Simulation summary

Within r2SCAN, trigonal CeLi2N2 in P-3m1, #164 is found to have an a-axis length of 3.570 angstrom, a lattice parameter c of 5.432 angstrom, a theoretical density of 5.041 g/cm3, a mean nearest-neighbour (NN) spacing of 2.116 angstrom and a minimum interatomic distance of 2.044 angstrom. Measurements on it find a = 3.557, c = 5.496 Å.
Within r2SCAN, the point defect Rh_{Zr} in c-zirconium(IV) nitride in I-43d, #220 (8.33% Rh) is found to have an a-axis length of 6.783 angstrom, an average nearest-neighbor distance at the 8-coordinate dopant site of 2.335 angstrom and a relative change in mean atomic volume of 0.293 %.
The point defect Cd_{Al} (site 1 of 2) in tetragonal Al3Cu in I4/mmm, #139 (1 in 24) was studied in r2SCAN, where its a-axis length equals 3.903 angstrom, its lattice parameter c equals 7.827 angstrom, its average nearest-neighbor distance at the 12-coordinate dopant site equals 2.816 angstrom and its relative change in mean atomic volume equals 1.290 %.
Within r2SCAN+D3(BJ), trigonal Al4Ga3InSe8 in P3m1, #156 is found to have an a-axis length of 3.777 angstrom and a lattice parameter c of 32.72 angstrom.
Within r2SCAN, the point defect K_{Ba} in orthorhombic AuPdBaGe2 in Cmme, #67 (1 in 6) is found to have an a-axis length of 6.432 angstrom, a lattice constant b of 6.474 angstrom, a lattice parameter c of 10.41 angstrom, an average nearest-neighbor distance at the 18-coordinate dopant site of 3.503 angstrom and a relative change in mean atomic volume of -0.662 %.
Within r2SCAN, the point defect Li_{Rh} in tetragonal RhTi2 in I4/mmm, #139 (1 in 9) is found to have an a-axis length of 3.049 angstrom, a lattice parameter c of 9.852 angstrom, an average nearest-neighbor distance at the 8-coordinate dopant site of 2.681 angstrom and a relative change in mean atomic volume of 0.374 %.
Within r2SCAN, tetragonal PtRh2Nb in P4/mmm, #123 is found to have an a-axis length of 3.930 angstrom and a lattice parameter c of 3.836 angstrom.
The point defect Cd_{Zn} in antiperovskite ZnCo3C (25% Cd) was studied in PBEsol, where its a-axis length equals 3.707 angstrom, its average nearest-neighbor distance at the 12-coordinate dopant site equals 2.672 angstrom and its relative change in mean atomic volume equals 1.917 %.